Calculated properties

1. V₃C(010) surface [Pnma], film thickness 6.5 Å: HSE density of states within about 0.2 eV of the Fermi level 0.453 states/eV per atom
2. Mg₅Zr₄(101) surface [I4/mmm], film thickness 7.6 Å: GGA-PBEsol density of states within about 0.2 eV of the Fermi level 1.121 states/eV per atom
3. Ba₂MgAu₆Al, (112̄0)-oriented film, about 10 Å thick, orientation given in the ordered crystal's axes, with platinum in place of the outermost gold: HSE density of states within about 0.2 eV of the Fermi level 0.255 states/eV per atom
4. RhAuIn₄, (101)-oriented film, t_film ≈ 7 Å, surface ∥ parent {111}_cubic, outermost In → Al: HSE (remark: doubtful) density of states within about 0.2 eV of the Fermi level 0.478 states/eV per atom
5. Rh2AsBi [P21/c], (100) surface, 7.6 Å film: r²SCAN density of states within about 0.2 eV of the Fermi level 0.641 states/eV per atom
6. MnCo₄Al₅ [P4/mmm]: LDA density of states within about 0.2 eV of the Fermi level 0.532 states/eV per atom, spin polarisation near the Fermi level -11.23 %, largest spin moment on one atom 2.373 μB
7. Hf₂Ni₄ZnGa, (101̄0)-oriented film, roughly 10 Å in thickness, outermost Ni sites occupied by Pd: r²SCAN density of states within about 0.2 eV of the Fermi level 0.496 states/eV per atom
8. TaWO₄ [Cm]: rVV10 density of states within about 0.2 eV of the Fermi level 0.381 states/eV per atom, shear modulus (Hill average) 57.10 GPa, Young's modulus (Hill average) 145.0 GPa, Poisson's ratio (Hill average) 0.270
9. Mg₂Pd(101) surface [I4/mcm], film thickness 4.2 Å: r2SCAN+SOC (remark: doubtful) density of states within about 0.2 eV of the Fermi level 0.430 states/eV per atom
10. HfTa₅Mo₄ [P4/mmm]: GGA-PBEsol density of states within about 0.2 eV of the Fermi level 0.911 states/eV per atom, shear modulus (Hill average) 70.13 GPa, Young's modulus (Hill average) 189.4 GPa, elastic constant C11 351.0 GPa, elastic constant C12 153.5 GPa, elastic constant C13 146.4 GPa
11. Hf₂Nb₃TiC₆(110) surface [C2/m], film thickness 9.0 Å: r²SCAN density of states within about 0.2 eV of the Fermi level 0.255 states/eV per atom
12. RuNi₄(110) surface [I4/m], film thickness 7.9 Å: r2SCAN+rVV10 density of states within about 0.2 eV of the Fermi level 1.611 states/eV per atom
13. Y₃Co₂Ni [P4/mmm]: HSE density of states within about 0.2 eV of the Fermi level 0.401 states/eV per atom, spin polarisation near the Fermi level 32.30 %, largest spin moment on one atom 1.537 μB
14. ZrAg₂In(110) surface [P4mm], film thickness 6.8 Å: r2SCAN+D3(BJ)-ATM density of states within about 0.2 eV of the Fermi level 0.616 states/eV per atom
15. Co₃CuAl₄(110) surface [P4/mmm], film thickness 8.0 Å: LDA density of states within about 0.2 eV of the Fermi level 0.643 states/eV per atom
16. NbS₂ [R3̄m], 2D sheet, 2-layer-thick film: rev-vdW-DF2 density of states within about 0.2 eV of the Fermi level 0.622 states/eV per atom
17. NbGe2 [P6422], (0001) surface, 13.5 Å film: GGA-PBEsol density of states within about 0.2 eV of the Fermi level 0.670 states/eV per atom
18. V₂W₅, (001)-oriented film, t_film ≈ 14 Å, surface ∥ parent {310}_cubic, outermost W → Cr: GGA-PBEsol density of states within about 0.2 eV of the Fermi level 0.774 states/eV per atom, spin polarisation near the Fermi level -3.16 %, largest spin moment on one atom 1.232 μB
19. EuOBr [P4/nmm]: GGA-PBEsol density of states within about 0.2 eV of the Fermi level 1.838 states/eV per atom, spin polarisation near the Fermi level 100 %, largest spin moment on one atom 6.094 μB
20. MnNi3 [I4/mmm], (100) surface, 7.0 Å film: BEEF-vdW (remark: not the ground state) density of states within about 0.2 eV of the Fermi level 1.191 states/eV per atom, spin polarisation near the Fermi level -45.43 %, largest spin moment on one atom 3.813 μB
21. Sc₃Pt₂Sn₃(101̄0) surface [P6̄2m], film thickness 6.4 Å: WC density of states within about 0.2 eV of the Fermi level 0.621 states/eV per atom
22. Pt₃TeS₂Se₃ [Cm]: BEEF-vdW density of states within about 0.2 eV of the Fermi level 0.152 states/eV per atom
23. NbCoGe(100) surface [Pnma], film thickness 9.4 Å: vdW-DF3-opt2 density of states within about 0.2 eV of the Fermi level 0.601 states/eV per atom
24. NiAu₂CuSn₂(100) surface [Immm], film thickness 7.9 Å: r2SCAN+rVV10 (remark: doubtful) density of states within about 0.2 eV of the Fermi level 0.373 states/eV per atom
25. Hf₂WTiO₈(010) surface [Immm], film thickness 10.0 Å: HSE density of states within about 0.2 eV of the Fermi level 0.107 states/eV per atom, spin polarisation near the Fermi level 99.99 %, largest spin moment on one atom 1.167 μB
26. LaPdIn₂, (001)-oriented film, roughly 11 Å in thickness, outermost In sites occupied by Cd: rev-vdW-DF2 (remark: doubtful) density of states within about 0.2 eV of the Fermi level 0.667 states/eV per atom
27. PdCu₂Sn₂(112̄0) surface [P6̄m2], film thickness 8.8 Å: GGA-PBEsol (remark: doubtful) density of states within about 0.2 eV of the Fermi level 0.471 states/eV per atom
28. Ca2LaY [P4mm], (110) surface, 10.5 Å film: vdW-DF-cx density of states within about 0.2 eV of the Fermi level 1.448 states/eV per atom
29. MnFe₂Ni₂(0001) surface [R3̄m], film thickness 12.0 Å: GGA-PBEsol density of states within about 0.2 eV of the Fermi level 1.516 states/eV per atom, spin polarisation near the Fermi level -6.13 %, largest spin moment on one atom 2.586 μB
30. MgAgCu₂, (100)-oriented film, thickness ≈ 10 Å, indexed as {110} in the underlying tetragonal cell, Pd substituted for the outermost Ag: r²SCAN (remark: doubtful) density of states within about 0.2 eV of the Fermi level 0.300 states/eV per atom
31. Fe2TlS2 [I4/mmm]: r²SCAN density of states within about 0.2 eV of the Fermi level 0.314 states/eV per atom
32. VRu₄Ge₃(100) surface [I4/mmm], film thickness 4.2 Å: GGA-PBEsol density of states within about 0.2 eV of the Fermi level 0.932 states/eV per atom, largest spin moment on one atom 0.000 μB